Computed values

According to r²SCAN, an O atom (bonded to 1 In, 1 Ga and 1 Zn; 3.98 Å from the defect) at interstitial H (charge +1; as a hydroxyl; nearest metals In at 2.7 Å, In at 2.7 Å, Ga at 2.9 Å, In at 3.6 Å and Ga at 4.0 Å) in low-density a-InGaZnO$_{4}$ (ρ = 5.53 g/cm³) (remark: not checked against measurements; a learned potential made the glass; without the cell's charged background, about 0.2 eV higher per unit of positive charge; with the core hole its sign may differ) has an initial-state O 1s core-level shift (CLS) from the mean O binding energy in the defect-free film of -0.40 eV and an initial-state ΔBE(O 1s) vs. the same atom without the defect of -0.07 eV.